Simulation summary

| formula | symmetry | system | method | remark | result |
|---|---|---|---|---|---|
| O-vacancy defect in a-In-Ga-Zn-O of metal composition In:Ga:Zn = 4:2:3 (atomic) | - | 168-atom sample no. 1 | HISS | a learned potential made the glass; not checked against measurements | E$_{m}$ (long-range, from the deepest site), q = +2 2.00 eV |
| amorphous In-Ga-Zn oxide (In:Ga:Zn = 2:3:1) | - | Zn atom (neighbours O at 1.94, 1.97, 1.97 and 2.03 Å; nearest metal Zn at 2.74 Å; 4.12 Å from the defect) at an O vacancy (charge +1; the missing O was bonded to 1 In and 2 Ga; nearest metals Ga at 1.8 Å, In at 2.3 Å, Ga at 2.6 Å, Ga at 3.4 Å and Ga at 3.8 Å) | LAK on r2SCAN geometries | a learned potential made the glass; this form is never the stable one in HSE06 | local s spin magnetization inside the PAW sphere 0.006 electrons; atomic p spin population (PAW sphere) 0.004 electrons; d-orbital spin population in the atom's PAW sphere 0.000 electrons |
| gaseous WCl3Br2 | - | name: dibromotrichlorotungsten | ωB97M-V without VV10//ωB97X-D3(BJ) | - | electric dipole moment 0.57 D |
| interstitial N$_{2}$ molecule in amorphous In-Ga-Zn oxide (In:Ga:Zn = 2:1:2) | - | at a site beside a void where it rests at charge 0 as an N2 molecule, with N bonded to no metal, and N bonded to no metal, Fermi level at the conduction band minimum, against N2 gas | HSE06 (relaxed in HSE06) | a learned potential made the glass; not checked against measurements; without dispersion; one site in one model | formation energy of the defect in the 0 charge state 1.21 eV |
| the gas-phase dissociative ionization e⁻ + BiOCl → BiO⁺ + Cl + 2 e⁻ | - | - | r2SCAN-D4//ωB97X-D3(BJ) | not checked against measurements | thermochemical reaction threshold ΔE(0 K) 11.25 eV |
| a-SiO$_{2}$/a-InGaZnO$_{4}$ stack (model 2) | - | O atom (bonded to 2 Si at 1.63 to 1.64 Å with an angle of 116°; 2.7 Å into the amorphous SiO2 from the interface) in a stack | hybrid DFT (HSE06) | one small model of the interface | IAO partial charge on O in the ground state -0.92 e |
| RhCl(CO)$_{2}$···H$_{2}$O precursor complex on the gas-phase oxidative-addition pathway to RhH(OH)Cl(CO)$_{2}$ | - | singlet | r2SCAN-D4//ωB97X-D3(BJ) | not checked against measurements | enthalpy at 298 K with respect to the infinitely separated reactants -109.3 kJ mol⁻¹ |
| amorphous In-Ga-Zn-O (In:Ga:Zn = 1:1:4) | - | 48 Zn atoms, defect-free, quenched sample 4 | DFT (r2SCAN) | such values missed their lab check; a learned potential made the glass | mean absolute ⁶⁷Zn quadrupolar coupling constant C_Q over all sites 21.4 MHz; average magnitude of C_Q(⁶⁷Zn) for the 42 Zn atoms bonded to 4 O 21.2 MHz; average magnitude of C_Q(⁶⁷Zn) for the 6 Zn atoms bonded to 5 O 22.6 MHz |
| bare Au(111) substrate | - | ordered monolayer of the phosphonic acid C8H19O3P (R-PO(OH)2 → RPO3* + H2, R = octyl), 3.43 molecules per nm², 1 per cell | rev-vdW-DF2 | this kind of calculation missed its lab check; such changes were mostly too negative; without the herringbone reconstruction | work function shift relative to the uncoated surface -0.09 eV |
| gaseous NiOF | - | name: fluorooxonickel | r2SCAN-D4//ωB97X-D3(BJ) | not checked against measurements; the double hybrid and the other functionals disagree | IE_v 11.76 eV |
| thermally driven ALD of rhodium on the (111) face of Rh from successive pulses of Rh(C5H7O2)(CO)$_{2}$, NH$_{3}$ and H$_{2}$ | - | doses: 10 Pa for 2 s then 100 Pa for 10 s then 100 Pa for 10 s, with 5 s purges, acac: acetylacetonate | a mean-field microkinetic model on optB88-vdW//rev-vdW-DF2 (worse than guessing on published processes) | this model missed its lab check; the model has no sink for the precursor's carbon, so any that stays limits growth; saturation is unsure, as dense layers rebuild the surface; unlimited, CVD-like growth from an endless supply of gas, with solid C favoured | net Rh growth per cycle at 300 °C 26 atoms/nm²; net Rh growth per cycle at 400 °C 520 atoms/nm² |
| solid Al(C8H20N3)H2 (C8H20N3 has SMILES CN(C)CC[N-]CCN(C)C) | - | molecular crystal, space group Pbcn, 4 formula units per primitive cell | rev-vdW-DF2 | this method missed its lab check on differences between like compounds; this functional's sublimation energies depend on the pseudopotentials | E$_{sub}$ (no ZPE or thermal corrections) 93.1 kJ mol⁻¹; subl. enthalpy (298 K, ΔE$_{static}$ − 2RT approximation) 88.2 kJ mol⁻¹; static sublimation energy without molecular relaxation 95.0 kJ mol⁻¹; single-molecule energy change on optimisation in vacuo from the solid-state geometry -1.9 kJ mol⁻¹ |
| adlayer of CH on Si-terminated IrSi(011) (axes b < a < c) | - | 1.57 nm² cell | r2SCAN+rVV10//rev-vdW-DF2 | not checked against measurements; the surface itself rearranges | adlayer formation energy per adsorbate at 7.6/nm², with gaseous CH$_{4}$ and H$_{2}$ as reference states 1.81 eV; adlayer formation energy per adsorbate at 10.2/nm², with gaseous CH$_{4}$ and H$_{2}$ as reference states 1.91 eV; adlayer formation energy per adsorbate at 10.8/nm², with gaseous CH$_{4}$ and H$_{2}$ as reference states 2.00 eV; adlayer formation energy per adsorbate at 11.4/nm², with gaseous CH$_{4}$ and H$_{2}$ as reference states 2.07 eV; adlayer formation energy per adsorbate at 12.1/nm², with gaseous CH$_{4}$ and H$_{2}$ as reference states 2.12 eV; adlayer formation energy per adsorbate at 12.7/nm², with gaseous CH$_{4}$ and H$_{2}$ as reference states 2.21 eV |
| Ti-substituted HfO$_{2}$ (monoclinic, P21/c) with a Ti cation fraction of 6.25% | - | clamped to the polar phase's (001) plane at +1% biaxial strain, in its own lowest orientation, one quasi-random Hf30Ti2O64 cell | r2SCAN+rVV10 | - | mean BEC of Ti 5.03 e; mean BEC of Hf 5.16 e; mean BEC of O -2.57 e |
| amorphous SiO2 with 2.1 OSiMe3 and 2.1 OH per nm² | - | etch step (*O)3Si(OSi(CH3)3) + HCl(g) → (*O)2SiCl(OSi(CH3)3) + *OH (HCl breaking the Si-O back bond), at the Si that starts bonded to O at 1.59, O at 1.61, O at 1.65 and O at 1.65 Å, whose 1.65 Å bond breaks, 1.45 nm² cell | HSE06-D3(BJ)//r2SCAN+rVV10 with a CCSD(T) cluster correction | r2SCAN+rVV10 missed its lab check on barriers; one patch of a glass that a learned potential made; one site of one small amorphous model | activation energy from the adsorbed state 1.82 eV; saddle-point energy relative to the separated-reactant asymptote 1.47 eV; back-reaction barrier 2.28 eV |
| loss of a C atom from CH$_{3}$C* to the Ir(211) surface, leaving CH$_{3}$* + C* | - | - | RPBE//rev-vdW-DF2 | - | activation energy (E$_{a}$) relative to the adsorbed reactant state 1.59 eV |
| Pt$_{2}$Si | I4/mmm, No. 139 | V_Pt–V_Si complex | DFT-PBEsol | the same calculation in r2SCAN missed its lab check on diffusion in compounds; a lower path may exist | migration barrier along c 1.24 eV; c-axis diffusion activation energy Q, E$_{f}$ + E$_{m}$, stoichiometric composition at 300 °C 3.84 eV; migration barrier along the c axis relative to the lowest metastable state on the path 1.02 eV |
| N on O's site in amorphous In-Ga-Zn oxide (In:Ga:Zn = 5:1:6) | - | at an O site originally bonded to Zn at 1.90 Å, Zn at 1.93 Å, In at 2.09 Å, Fermi level at the conduction band minimum, against ½N2 and ½O2 | DFT (r2SCAN) | a learned potential made the glass; not checked against measurements, and a related check on crystals missed; a single hole may be bound too weakly; one site in one model | formation energy of the defect in the 0 charge state 4.50 eV |
| otherwise pristine 2×1-reconstructed silicon (001) surface | - | band of the Si-H stretch of SiH bonded to three Si (one mode per cell) at the reacting site before the step H* + H* → H2(g) (at neighbouring atoms of two dimers in one row (Si-H and Ge-H)), 2.4 nm² cell | r2SCAN+rVV10 | - | ν̃_harm 2164 1/cm; anharmonic frequency (Morse estimate) 2084 1/cm; harmonic wavenumber ν̃ of the deuterated analogue (D instead of H) 1557 1/cm |
| clean tungsten (110) surface | - | reaction [S]* + HfCp2Cl2 → Cl* + [S]Hf(C5H5)2Cl* (HfCp2Cl2 = dichlorobis(cyclopentadienyl)hafnium) at a full inhibitor layer of butanethiol (bound by BuSH → C4H9* + S* + ½ H2; 2.7 per nm²), 1.48 nm² cell | r2SCAN+rVV10 | not checked against measurements; the separated products may be too high | reaction energy from the separated reactants to the separated products 4.07 eV |
| wurtzite AlN co-doped with Sr (4.17% of cation sites) and Zr (4.17% of cation sites) | - | stress-free, one quasi-random Al44Sr2Zr2N48 cell | r2SCAN+rVV10 | - | ε$_{⊥}$(0) relative to c at fixed strain 8.54; low-frequency dielectric constant for E ∥ c, clamped cell 11.06 |
| YCl$_{2}$⁺ + H + 2e⁻ channel in electron ionization of gaseous YHCl$_{2}$ | - | - | B2GP-PLYP-D3(BJ)//ωB97X-D3(BJ) | not checked against measurements | thermochemical reaction threshold ΔE(0 K) 9.48 eV |
| the gas-phase dissociative electron attachment e⁻ + ZnCl2 → ZnCl⁻ + Cl | - | - | ωB97M-V//ωB97X-D3(BJ) | not checked against measurements | thermochemical reaction threshold ΔE(0 K) 2.25 eV |
| the reaction HCN* → CN* + H* on Si/Ti-terminated C54-TiSi2(131) (axes a < b < c) | - | - | optB88-vdW//rev-vdW-DF2 | the same calculation in rev-vdW-DF2 missed its lab check; the surface itself rearranges | activation energy (E$_{a}$) relative to the adsorbed reactant state 0.83 eV |